DFT results

gaseous Si(SiMe3)Cl2, name: dichloro(trimethylsilyl)silicon / B2GP-PLYP-D3(BJ)//ωB97X-D3(BJ) (remark: not checked against measurements) / VIE 7.64 eV / EA (vertical) 1.30 eV / adiabatic electron affinity (EA_a) 2.10 eV / VDE (anion) 2.69 eV
RhSi (space group P2_13), stoichiometric composition / r2SCAN + transition-state theory with r2SCAN vibrations (remark: this method missed its lab check on diffusion in compounds; a lower path may exist) / E_a of the net-transport (non-tracer) diffusivity of Si at 300 °C 1.83 eV / log10 of the mass-transport (non-tracer) diffusion coefficient of Si in cm²/s at 100 °C -25.6 / log10 of the mass-transport (non-tracer) diffusion coefficient of Si in cm²/s at 300 °C -16.9 / log10 of the mass-transport (non-tracer) diffusion coefficient of Si in cm²/s at 400 °C -14.6 / Arrhenius prefactor of the net-transport (non-tracer) diffusivity of Si 0.1 cm²/s / activation volume ΔV* of the net-transport diffusion coefficient of Si (not the tracer coefficient) 1.08 atomic volumes
CCHCHCHC* → CHCHCHC* + C* on the Si-terminated C49-TiSi2(021) surface (a < c < b) / optB88-vdW//rev-vdW-DF2 (remark: not checked against measurements) / reaction energy at infinite separation of the adsorbed species -0.28 eV
gaseous SiF(NH2)2, name: diamidofluorosilicon / binary-encounter-Bethe (BEB) theory on Hartree-Fock orbitals with an ωB97M-V threshold (remark: not checked against measurements) / electron-impact ionisation rate coefficient for Maxwellian electrons at kT = 2 eV 3.4e-16 m³/s / electron-impact ionisation rate coefficient for Maxwellian electrons at kT = 3 eV 2e-15 m³/s / electron-impact ionisation rate coefficient for Maxwellian electrons at kT = 5 eV 1.1e-14 m³/s / electron-impact ionisation rate coefficient for Maxwellian electrons at kT = 10 eV 5.6e-14 m³/s
SiO* dissociation to O* and Si* on the Ir(211) surface / optB88-vdW//rev-vdW-DF2 (remark: the same calculation in rev-vdW-DF2 missed its lab check; the saddle has no imaginary mode on a rigid slab) / activation energy (E_a) relative to the adsorbed reactant state 1.27 eV / transition-state energy referenced to the vapour-phase reactant -2.50 eV
the gas-phase dissociation B(SH)3 → B(SH)2 + SH / ωB97M-V//ωB97X-D3(BJ) (remark: not checked against measurements) / BDE(0 K) 4.35 eV
bare Ti(0001) surface with adsorbed ethanethiol, associative (non-dissociative) adsorption at 0.84 nm⁻² / vdW-DF2 (remark: at best metastable, as a reacted form is lower in r2SCAN+rVV10) / shortest bond length between an S atom of the adsorbate and an Ti atom of the surface 2.55 Å
Cd3In (space group Pm-3m), r²SCAN geometry / r2SCAN + Boltzmann transport with a constant mean free path (remark: this method missed its lab check; the lattice has imaginary phonons at 295 K in one or more functionals; the bands' parts of the mean Hall coefficient nearly cancel, so unequal scattering could change even its sign) / apparent carrier concentration from the magnitude of the mean Hall coefficient at 295 K 29.7 ×10²² cm⁻³ / μ_H/λ at 295 K (mean free path λ in nm) 0.245 cm² V⁻¹ s⁻¹
the gas-phase dissociative ionization e⁻ + W(CO)5(NH3) → W(CO)5⁺ + NH3 + 2 e⁻ / r2SCAN-D4//ωB97X-D3(BJ) (remark: not checked against measurements) / thermodynamic energy threshold E_thr at 0 K 9.97 eV
gaseous hydrogen cyanide (HCN), N atom (bonded to C), molecule in isolation / PBEsol ΔSCF on r2SCAN+rVV10 geometries / N 1s ionization potential (IP, relative to vacuum, aligned to one experimental line) 406.78 eV / N 1s XPS peak shift in binding energy, referenced to N with 3 bonded H neighbours in NH3 vapour 1.26 eV
gaseous W(iPr)Cl5, name: pentachloro(isopropyl)tungsten / ωB97M-V//ωB97X-D3(BJ) / proportion of W 5d character in the extra electron's orbital in the optimised anion structure 65 % / proportion of Cl 3p character in the extra electron's orbital in the optimised anion structure 31 % / weight of the relaxed anion's excess-electron orbital outside the span of the occupied free-atom shells 4 % / excess-electron orbital RMS radius (optimised anion) 1.8 Å
amorphous InGaZnO4 (cooled at 3 K/ps), O atom (bonded to 1 In and 3 Zn at 1.96 to 2.13 Å), defect-free, quenched sample 7 / DFT-r2SCAN (remark: such values missed their lab check; a learned potential made the glass) / ¹⁷O quadrupolar coupling constant C_Q -2.11 MHz / η (EFG) 0.23
SrZn5 (space group P6/mmm), r²SCAN geometry / DFT-r2SCAN / average carrier speed at the Fermi level 9.18 ×10⁵ m/s
interstitial H near the Si0.5Ge0.5/Si(001) heterointerface, Si0.5Ge0.5 coherent with the Si substrate, depth 1.4 Å in Si0.5Ge0.5 from interface 1, 1 Ge + 1 Si neighbours for q = +1, 1 Si for q = -1 / DFT-HSE06 (remark: one site in one model; shallow levels aren't counted; its depth differs with its charge) / q(E_F = E_VBM), Si0.5Ge0.5 1 e / thermodynamically stable charge state at E_F = E_CBM in Si0.5Ge0.5 -1 e
α-quartz SiO2(0001) surface with a geminal silanol density of 9.7 nm⁻², ordered monolayer of the silanetriol C4H12O3Si (O-H* + R-Si(OH)3 → O-Si(OH)2R* + H2O, R = butyl), molecules packed at 4.87 per nm², 1 to a cell / BEEF-vdW on rev-vdW-DF2 geometries (remark: not checked against measurements; the silanes aren't cross-linked; includes a rearrangement of the surface) / reaction energy per molecule relative to the uncoated surface and gas-phase molecules (negative = favorable) -0.42 eV
the gas-phase dissociative electron attachment e⁻ + LaOCl → LaO⁻ + Cl / PBE0-D3(BJ)//ωB97X-D3(BJ) (remark: not checked against measurements) / thermodynamic energy threshold E_thr at 0 K 3.98 eV
wz-AlN:Li,V with 4.17% Li and 4.17% V as percentages of all cation sites, stress-free, Al44Li2V2N48 SQS supercell, one configuration / DFT (LDA) (remark: not checked against measurements) / a 3.099 Å / cell length c 4.936 Å
baddeleyite-type HfO2, Ir at an interstitial site (Ir_i), charge +1, atom: O with 1 Ir at 2.06 Å and 3 Hf at 2.11 to 2.24 Å, 2.1 Å from the defect / PBEsol ΔSCF on r2SCAN geometries (remark: such values missed their lab check) / O 1s binding energy shift with respect to the corresponding site in the pristine bulk 0.99 eV / O 1s core-level binding energy shift relative to the average over O sites in the perfect crystal 0.75 eV
gaseous BH2(OH), name: hydroxyborane / ωB97M-V//ωB97X-D3(BJ) / H 1s character of the orbital vacated on vertical ionization 47 % / O 2p character of the orbital vacated on vertical ionization 26 % / B 2p character of the orbital vacated on vertical ionization 20 % / contribution from outside the free atoms' occupied shells to the orbital emptied by vertical ionisation 5 % / rms radius of the hole orbital for vertical ionization 1.5 Å
hydrolysis of the Si–N bond in the SiCN cluster model Si(NH2)3-NHCH3 by H2O in aqueous solution, model with 3 extra explicit waters, reacting associatively in pure water / ωB97M-V/C-PCM//B3LYP-D4 (remark: this method missed its lab check) / ΔG(separated reactants → reactant complex) at 25 °C 18.3 kJ/mol / free energy of the Si–O bond-forming transition state TS1 relative to the isolated reactants at 25 °C 72.7 kJ/mol / Gibbs free energy change for forming the intermediate adduct from the separated reactants at 25 °C 0.0 kJ/mol / ΔG(isolated reactants → transition state 2) for cleavage of the Si–N bond at 25 °C -0.4 kJ/mol / free energy of the product complex with respect to the isolated reactants at 25 °C -44.6 kJ/mol
splitting of a free TaOF3 molecule into neutral TaF3 and O fragments / CCSD(T)//ωB97X-D3(BJ) (remark: not checked against measurements) / BDE(0 K) 7.94 eV
rocksalt-structured SrO/BaO superlattice with (110) interfaces, 3/1 cation-layer stacking, stress-free / r2SCAN+rVV10 (remark: not checked against measurements) / energy relative to 0.75 rock-salt SrO + 0.25 rock-salt BaO 52.6 meV per formula unit
BBr2 + F⁻ channel of DEA to gaseous BFBr2 / PBE0-D3(BJ)//ωB97X-D3(BJ) (remark: not checked against measurements) / thermodynamic energy threshold E_thr at 0 K 3.62 eV
bare Mo(110), ethanethiol adsorbed, 1.12 nm² cell / r2SCAN+rVV10 / molecular ΔE_ads (negative for binding) -1.92 eV
HN(CH3)2(ads) → N(CH3)2(ads) + H(ads) on Si-terminated IrSi(011) (axes b < a < c) / rev-vdW-DF2 (remark: not checked against measurements) / reaction energy at infinite separation of the adsorbed species 0.21 eV
CO2(ads) on O-precovered Ru(0001) with an O areal density of 9.8 × 10^14 cm⁻², in-plane cell area 1.02 nm² / rev-vdW-DF2 / intra-adsorbate O–C bond length 1.17 Å
wurtzite-phase AlN in which 25% of the cations are replaced by magnesium and 25% by zirconium, with the substituents filling entire cation columns along the polar axis, fully relaxed Al24Mg12Zr12N48 supercell / DFT-r2SCAN (remark: not checked against measurements) / a 3.333 Å / cell length c 5.004 Å
two-atom system of uncharged V and Te in free space, state: lowest found, energy reference: free atoms / scalar-relativistic r2SCAN (remark: not checked against measurements; r2SCAN's free V atom has a configuration that isn't the lowest in CCSD(T)) / V(r = 1 Å) 171.9 eV / V(r = 1.1 Å) 113.8 eV / V(r = 1.2 Å) 74.10 eV / V(r = 1.3 Å) 48.83 eV / V(r = 1.4 Å) 32.05 eV / V(r = 1.5 Å) 20.56 eV
gas-phase dissociation GaMe2(OiPr) → GaMe2 + OiPr / B2GP-PLYP-D3(BJ)//ωB97X-D3(BJ) (remark: not checked against measurements) / BDE(0 K) 4.23 eV
interstitial oxygen in amorphous Ga2O3, peroxo species when q = 0, r(O–Ga) = 1.88, 2.15 Å and, for the partner atom, r(O′–Ga) = 1.98, 2.08 Å / DD-PBE0 (remark: a learned potential made the glass; not checked against measurements, and a related check on crystals missed; a single hole may be bound too weakly; one site in one model) / E_c − ε(0/-) 1.98 eV / E_c − ε(-/2-) 2.71 eV / ε(0/-) − E_v 2.76 eV / ε(-/2-) − E_v 2.02 eV
AlSb / DFT-PBEsol / lattice constant a 6.169 Å [lab value: a = 6.138 Å (zincblende, 300 K)]
amorphous In2O3, O atom (bonded to 4 In at 2.15 to 2.34 Å), defect-free, quenched sample 2 / LAK on r2SCAN geometries (remark: such values missed their lab check; a learned potential made the glass) / ¹⁷O quadrupolar coupling constant C_Q 2.55 MHz